Calculated properties

DD-r2SCAN run on low quartz (SiO2), Hf_Si-F_i pair, net spin 0 μB at charge +1 and 1 μB at charge 0, in a metastable form at charge 0 (remark: it has rearranged away from the named sites; the same atoms are lower as another defect; a lower electronic state was found; one vibration describes it poorly; such barriers missed their lab check, and real ones can be far lower) finished: classical thermal barrier for hole capture from the 1D configuration-coordinate model, starting charge state 0 = 0.58 eV
HSE06 hybrid DFT run on CuAu-type GaInAs2, point defect As_Ga, net spin 1 μB at charge +1 and 0 μB at charge 0 (remark: such barriers missed their lab check, and real ones can be far lower) finished: electron capture barrier Eb (classical, CCD, initial charge state q = +1) = 0.01 eV, Marcus barrier for electron capture in charge state +1 = 0.01 eV, classical thermal barrier for hole capture from the 1D configuration-coordinate model, starting charge state 0 = 0.42 eV, hole capture barrier from Marcus theory (initial charge state 0) = 0.39 eV
HISS run on bixbyite In2O3, Zn_In-H_i pair, on the In site with 6 O neighbours at a mean 2.19 Å, net spin 1 μB at charge +1 and 0 μB at charge 0, in a metastable form at charge 0 (remark: the carrier changes its orbital on the way; such barriers missed their lab check, and real ones can be far lower) finished: electron capture barrier Eb (classical, CCD, initial charge state q = +1) = 0.28 eV, Marcus barrier for electron capture in charge state +1 = 0.34 eV
DD-r2SCAN run on wurtzite ZnO [P6_3mc, No. 186], Cu_Zn-V_Zn pair, net spin 4 μB at charge +1 and 3 μB at charge 0 (remark: the spin is unsure; a lower electronic state was found; the carrier changes its orbital on the way; from an extrapolated curve; such barriers missed their lab check, and real ones can be far lower) finished: electron capture barrier Eb (classical, CCD, initial charge state q = +1) = 0.56 eV, classical thermal barrier for hole capture from the 1D configuration-coordinate model, starting charge state 0 = 0.00 eV
r2SCAN meta-GGA run on diamond cubic Si, C_Si-C_Si pair, net spin 0 μB at charge 0 and 1 μB at charge -1 (remark: the spin is unsure; may be a broken-symmetry spin state; the pair isn't bound at some charges; from an extrapolated curve; such barriers missed their lab check, and real ones can be far lower) finished: classical thermal barrier for hole capture from the 1D configuration-coordinate model, starting charge state -1 = 0.44 eV
r2SCAN meta-GGA run on sinoite (Si2N2O), point defect Co_Si, net spin 4 μB at charge -1 and 3 μB at charge -2 (remark: such barriers missed their lab check, and real ones can be far lower) finished: electron capture barrier Eb (classical, CCD, initial charge state q = -1) = 1.23 eV, Marcus barrier for electron capture in charge state -1 = 1.13 eV, classical thermal barrier for hole capture from the 1D configuration-coordinate model, starting charge state -2 = 2.40 eV, hole capture barrier from Marcus theory (initial charge state -2) = 2.28 eV
HSE06 hybrid DFT run on alpha-GaN, As_N-N_i pair, net spin 1 μB at charge +2 and 0 μB at charge +1 (remark: it has rearranged away from the named sites; one charge is never the lowest (negative U); the pair isn't bound at some charges; such barriers missed their lab check, and real ones can be far lower) finished: electron capture barrier Eb (classical, CCD, initial charge state q = +2) = 0.65 eV, Marcus barrier for electron capture in charge state +2 = 0.82 eV, classical thermal barrier for hole capture from the 1D configuration-coordinate model, starting charge state +1 = 0.16 eV, hole capture barrier from Marcus theory (initial charge state +1) = 0.10 eV
DD-r2SCAN run on α-Al2O3 [R-3c, No. 167], C_O-V_O pair, net spin 1 μB at charge -1 and 0 μB at charge -2, in a metastable form at charge -2 (remark: such barriers missed their lab check, and real ones can be far lower) finished: electron capture barrier Eb (classical, CCD, initial charge state q = -1) = 0.80 eV, Marcus barrier for electron capture in charge state -1 = 0.75 eV